Within DFT-PBE, Co2HoB2 [I4/mmm] is found to have a bulk modulus K of 146 GPa.

Pd3Ag2Se4 [P21/c] was studied in hybrid DFT (HSE06), where its calculated E_g^dir equals 0.54 eV.

Within r²SCAN+rVV10, simple cubic Bi [Pm-3m] is found to have a density of 10.27 g/cc, a decomposition energy ΔE_d (compound minus competing phases) of 53 meV per atom, a cohesion energy of 2.49 eV/atom and an electronic DOS g(E_F) of 0.53 per eV per atom. In experiments on Bi (A7, R-3m), the density is 9.8 g/cm³ (293 K). In experiments on Bi (R-3m), the cohesive energy is 207.1 kJ/mol (enthalpy of atomization at 298 K).

In2NiTi [Cmcm] was studied in DFT (r2SCAN), where its magnetic moment equals 0.00 μB/atom.

Within hybrid DFT (HSE06), orthorhombic bismuth metasilicate [Cmc21] is found to have a calculated E_g^dir of 4.04 eV.

AuNa2Sb [Cmcm] was studied in DFT (r2SCAN), where its density equals 5.89 g/cc, its decomposition energy ΔE_d (compound minus competing phases) equals -67 meV per atom and its cohesion energy equals 2.58 eV/atom.

Within DFT (r2SCAN), T′-Pr2CuO4 [I4/mmm] is found to have a density of 6.95 g/cc and a decomposition energy ΔE_d (compound minus competing phases) of -15 meV per atom.

Within DFT (r2SCAN), indium(III) antimonide is found to have a bulk modulus K of 43 GPa. In experiments on InSb (F-43m), the bulk modulus is 45.6 GPa (zincblende, ultrasonic).

Within r²SCAN+rVV10, Bi3Lu4 [I-43d] is found to have a formation energy of -0.72 eV/atom.

InBa2LiS4 [Ama2] was studied in r²SCAN+rVV10, where its atomic volume equals 25.9 Å³/atom.

MnAl2O4 spinel [Fd-3m] was studied in r²SCAN+U, where its maximum on-site magnetic moment equals 4.01 μB, its magnetisation μ_0M equals 0.00 T and its energy of the lowest non-ferromagnetic order relative to the ferromagnetic state equals -28.3 meV per magnetic atom. Experiment gives it an ordered moment of 3.7 μB (spinel, for Mn, neutron diffraction).

Within DFT (r2SCAN), TiPbTeO6 [P312] is found to have a density of 6.27 g/cc, a decomposition energy ΔE_d (compound minus competing phases) of -23 meV per atom and a cohesion energy of 4.91 eV/atom.

Within hybrid DFT (HSE06), ZnBa4S5 [C2/m] is found to have a calculated E_g of 2.95 eV.

Within hybrid DFT (HSE06), K2PbCuCl6 [P21/c] is found to have a calculated E_g^dir of 1.64 eV.

SnNi2Ti2 [P42/mnm] was studied in DFT (r2SCAN), where its formation energy equals -0.50 eV/atom.

Li5AuO4 [I-4] was studied in r²SCANh, where its calculated E_g equals 3.70 eV.